CCSD(T)-corrected RPA+rSE//r²SCAN+rVV10 predicts that SiMe3(NMe2) adsorbed on α-cristobalite SiO2(101) with 4.9 F per nm² (coverage 0.61 × 10¹⁴ cm⁻², molecular state) (remark: not checked against measurements; the cluster correction is less sure than usual) has an E_ad (negative values indicate attraction to the surface) of -0.43 eV. RPBE-D3//r²SCAN+rVV10 predicts that acetic acid adsorbed on fluorinated monoclinic HfO2(-111), with 18.3 F per nm² (coverage 0.76 per nm², intact) (remark: not checked against measurements; the surface is metastable, as it has a lower form; a bond of the surface opens) has an E_ad (negative values indicate attraction to the surface) of -0.94 eV. RPBE-D3//r²SCAN+rVV10 gives SiH3(NEt2) adsorbed on bare α-Al2O3(0001) (coverage 0.73 × 10¹⁴ cm⁻², molecular state) (remark: not checked against measurements; partly dissociated, with a bond stretched by over 18%; at best metastable, as a reacted form is lower in r2SCAN+rVV10) an E_ad (negative values indicate attraction to the surface) of -2.20 eV. r²SCAN+rVV10 gives pyridine adsorbed on Si(100)-(2×1), with one F on each dimer atom (coverage 0.85 per nm², intact) (remark: not checked against measurements; at best metastable, as a reacted form is lower in r2SCAN+rVV10) an E_ad (negative values indicate attraction to the surface) of -0.66 eV.